scalar-relativistic ωB97M-V run on Zn + Ir system (two neutral atoms in free space), lowest electronic state found, classical scattering by the repulsive part of the potential, by centre-of-mass energy (remark: not checked against measurements) finished: momentum-transfer cross section (at 100 eV) = 4.45 Å², momentum-transfer cross section (at 300 eV) = 2.86 Å², momentum-transfer cross section (at 1000 eV) = 1.64 Å², momentum-transfer cross section (at 3000 eV) = 0.930 Å²
PBEsol ΔSCF on r2SCAN+rVV10 geometries run on OH-terminated α-cristobalite SiO2(101) bearing 4.9 single Si–OH groups per square nanometer, Hf atom (in C6H18HfMgN3O; bonded to O and 3 N) of the adsorbed product of the step Mg-O-H* + Hf(NMe2)4 → Mg-O-Hf(NMe2)3* + HNMe2 (earlier: MgCp2 binds at O-H and loses Cp as CpH, then H2O replaces the grafted group's Cp with OH, releasing CpH), coverage 0.61 per nm² (remark: not checked against measurements; the product may have lower forms; less sure for a transition metal in a compound) finished: core-level Hf 4f7/2 binding-energy shift (relative to Hf bonded to 4 N in gaseous Hf(NMe2)4) = 0.69 eV
CCSD(T)//ωB97X-D3(BJ) run on the gas-phase ion-pair formation e⁻ + SiFClBr2 → SiFBr2⁺ + Cl⁻ + e⁻ (remark: not checked against measurements) finished: thermochemical threshold energy at 0 K = 9.05 eV
PBEsol on r2SCAN geometries run on W (space group Pm-3n, no. 223), Co_W, the lowest of the inequivalent sites finished: magnetic moment of Co = 0.0 μB
HSE06 + Boltzmann transport with a constant mean free path run on Cu4 In1 Y1 (space group F-43m, no. 216), r2SCAN structure (remark: the same calculation in r2SCAN missed its lab check; its Fermi surface is small, so slight doping could change this greatly) finished: ordinary weak-field Hall coefficient at 295 K (negative if electron-like) = -290 ×10⁻¹⁰ m³/C
r2SCAN + transition-state theory with a kT/h prefactor run on dangling bond of Si3≡Si• type near the Si(001)/HfO2 interface, 0.6 Å into the Si from interface 1, the upper (001) face of Si against HfO2, total charge 0, reaction: among the atoms of Si• + HF, a step that breaks Si-Si, Hf-F and O-H and forms Si-F, Si-H and O-Hf (remark: one path at one site in one model; a more direct path may be much lower; an end point may not be fully relaxed; more than one step, with one saddle converged; not checked against measurements) finished: log10 of the zero-point-corrected forward rate per second (at 125 °C) = -4.2, log10 of the zero-point-corrected forward rate per second (at 400 °C) = 3.0
r2SCAN-D4//ωB97X-D3(BJ) run on gas-phase reaction e + TeO3 → TeO2 + O⁺ + 2e (remark: not checked against measurements) finished: thermochemical threshold energy at 0 K = 15.68 eV
HSE06 ΔSCF run on amorphous Al2O3 film on amorphous InGa3Zn2O8, O atom (bonded to 1 Ga at 1.90 Å, 2 Zn at 1.97 Å and 1 In at 2.20 Å; 5.8 Å into the amorphous InGa3Zn2O8 from the interface) in a stack (remark: atoms' shifts narrowly missed their lab check; one small model of the interface) finished: core-level O 1s binding-energy shift (relative to the mean line inside the amorphous InGa3Zn2O8) = -0.16 eV